Simulation summary

crystal & symmetry & system & functional & remark & result & experimental value \\
\hline
Sn$_{4}$S$_{6}$SeTe & Cm & In at the Sn position (next to 5 S and 1 Te), 1 in 8 & r²SCAN & - & unit-cell parameter a 12.88 Å; lattice constant b 7.605 Å; lattice parameter c 7.505 Å; average bond length at the dopant site (6 nearest neighbors) 2.695 Å; per-atom volume change ΔV/V$_{0}$ -0.544 % & - \\
helvite (Be$_{3}$Mn$_{4}$Si$_{3}$O$_{12}$S) & - & - & HSE06 & not the ground state & unit-cell parameter a 8.292 Å; ρ$_{calc}$ 3.233 g/cc; nearest-neighbor distance averaged over all atoms 1.741 Å; mean separation ⟨d⟩ between sulfur and its 4 closest neighbors 2.462 Å & a = 8.294 Å (helvine), density = 3.32 g/cm³ (helvite) \\
WRuNi2Si5 & C2 & - & r²SCAN & - & unit-cell parameter a 5.547 Å; lattice constant b 16.60 Å; lattice parameter c 3.887 Å; ρ$_{calc}$ 7.054 g/cc; nearest-neighbor distance averaged over all atoms 2.367 Å; mean separation ⟨d⟩ between tungsten and its 10 closest neighbors 2.647 Å & - \\
Mn-Co-Pd-Ni compound MnCoPdNi & P4$_{2}$/mmc & Pt at the Co position, 1 in 8 & r²SCAN & - & unit-cell parameter a 3.749 Å; lattice parameter c 7.346 Å; average bond length at the dopant site (12 nearest neighbors) 2.668 Å; per-atom volume change ΔV/V$_{0}$ 0.895 % & - \\
IrGe$_{4}$ (iridium germanide) & P3$_{1}$21 & Cd at the Ge position (site 2 of 3), 1 in 24 & r²SCAN & - & unit-cell parameter a 6.249 Å; lattice parameter c 7.852 Å; average bond length at the dopant site (4 nearest neighbors) 2.737 Å; per-atom volume change ΔV/V$_{0}$ 1.270 % & - \\
Sc-Ru-Pt-Sn compound ScRuPtSn & I-4m2 & - & r²SCAN & - & unit-cell parameter a 4.317 Å; lattice parameter c 7.192 Å & - \\
Y$_{6}$NiBr$_{10}$ (yttrium nickel bromide) & P-1 & Se at the Br position (site 4 of 5), 1 in 20 & HSE06 & - & unit-cell parameter a 7.319 Å; lattice constant b 9.112 Å; lattice parameter c 9.118 Å; average bond length at the dopant site (2 nearest neighbors) 2.642 Å; per-atom volume change ΔV/V$_{0}$ -0.235 % & - \\
cuprite Cu$_{2}$O & - & Te at the Cu position, 1 in 16 & r²SCAN & - & unit-cell parameter a 4.319 Å; average bond length at the dopant site (2 nearest neighbors) 2.207 Å; per-atom volume change ΔV/V$_{0}$ 5.017 % & - \\
InSbSnS & R3m & - & r²SCAN & - & unit-cell parameter a 4.798 Å; lattice parameter c 18.59 Å & - \\
In$_{2}$Ga$_{2}$N$_{3}$As & P3m1 & Sn at the As position, 1 in 4 & r²SCAN & - & unit-cell parameter a 3.545 Å; lattice parameter c 11.98 Å; average bond length at the dopant site (4 nearest neighbors) 2.591 Å; per-atom volume change ΔV/V$_{0}$ 1.429 % & - \\
Y$_{2}$HfN$_{3}$ (yttrium hafnium nitride) & P-3m1 & Sn at the Hf position, 1 in 4 & r²SCAN & - & unit-cell parameter a 3.379 Å; lattice parameter c 8.273 Å; average bond length at the dopant site (6 nearest neighbors) 2.368 Å; per-atom volume change ΔV/V$_{0}$ 1.597 % & - \\
Sn$_{3}$Ge$_{5}$Si$_{4}$ & Cm & Sb at the Sn position (next to 3 Ge and 1 Sn), 1 in 9 & r²SCAN & - & unit-cell parameter a 15.28 Å; lattice constant b 4.106 Å; lattice parameter c 9.811 Å; average bond length at the dopant site (4 nearest neighbors) 2.682 Å; per-atom volume change ΔV/V$_{0}$ 0.273 % & - \\
SrMgPt$_{2}$Si$_{2}$ (strontium magnesium platinum silicide) & P-3m1 & - & r²SCAN & - & unit-cell parameter a 4.236 Å; lattice parameter c 7.421 Å & - \\
Nb-Mo-Cr compound Nb$_{6}$MoCr & I4/mmm & Cu at the Cr position, 1 in 4 & r²SCAN & - & unit-cell parameter a 4.552 Å; lattice parameter c 13.05 Å; average bond length at the dopant site (8 nearest neighbors) 2.795 Å; per-atom volume change ΔV/V$_{0}$ 0.274 % & - \\
Hf-Co-Ga compound HfCo$_{2}$Ga & P4/mmm & Au at the Co position, 1 in 16 & r²SCAN & - & unit-cell parameter a 4.027 Å; lattice parameter c 3.385 Å; average bond length at the dopant site (12 nearest neighbors) 2.771 Å; per-atom volume change ΔV/V$_{0}$ 2.506 % & - \\
Ge$_{3}$Si & R-3 & - & r²SCAN & - & unit-cell parameter a 9.711 Å; lattice parameter c 5.980 Å & - \\
BaLaCuS3 & Pnma & As substituting for S (site 1 of 3), 1 in 24 & r²SCAN & - & unit-cell parameter a 11.41 Å; lattice constant b 4.247 Å; lattice parameter c 11.85 Å; avg. dopant–NN distance 2.433 Å; per-atom volume change ΔV/V$_{0}$ 0.647 % & - \\
Sn3GeSi2N8 & R3m & P substituting for N (next to 2 Si and 2 Sn), 1 in 16 & r²SCAN & - & unit-cell parameter a 6.106 Å; lattice parameter c 14.89 Å; average bond length at the dopant site (4 nearest neighbors) 2.311 Å; per-atom volume change ΔV/V$_{0}$ 5.373 % & - \\
TiSnS$_{3}$Se & Imm2 & - & r²SCAN & - & unit-cell parameter a 7.038 Å; lattice constant b 7.519 Å; lattice parameter c 10.41 Å & - \\
SnPtS2Se2 & C2 & In substituting for Sn, 1 in 4 & r²SCAN & - & unit-cell parameter a 8.455 Å; lattice constant b 8.333 Å; lattice parameter c 5.028 Å; average bond length at the dopant site (6 nearest neighbors) 2.917 Å; per-atom volume change ΔV/V$_{0}$ -2.973 % & - \\
Hf$_{6}$Ga$_{2}$N (hafnium gallium nitride) & P4/mmm & - & r²SCAN & - & unit-cell parameter a 4.360 Å; lattice parameter c 8.576 Å; ρ$_{calc}$ 12.47 g/cc; nearest-neighbor distance averaged over all atoms 2.565 Å; average nearest-neighbor distance for hafnium atoms 2.469 Å & - \\
PdNiGe$_{2}$ (palladium nickel germanide) & P2$_{1}$/m & Ga at the Ge position (8-fold site), 12.5% Ga & r²SCAN & - & unit-cell parameter a 5.586 Å; lattice constant b 3.460 Å; lattice parameter c 6.080 Å; average bond length at the dopant site (8 nearest neighbors) 2.601 Å; per-atom volume change ΔV/V$_{0}$ -0.395 % & - \\
CoPtNi4 & Cmmm & - & PBEsol & - & unit-cell parameter a 3.564 Å; lattice constant b 10.63 Å; lattice parameter c 3.569 Å; ρ$_{calc}$ 12.00 g/cc; nearest-neighbor distance averaged over all atoms 2.483 Å; mean separation ⟨d⟩ between platinum and its 12 closest neighbors 2.533 Å & - \\
hexagonal GeSb$_{4}$Te$_{7}$ & - & Mo at the Sb position (site 2 of 2), 1 in 12 & r2SCAN+rVV10 & - & unit-cell parameter a 4.254 Å; lattice parameter c 23.96 Å; average bond length at the dopant site (6 nearest neighbors) 2.846 Å; per-atom volume change ΔV/V$_{0}$ -1.174 % & - \\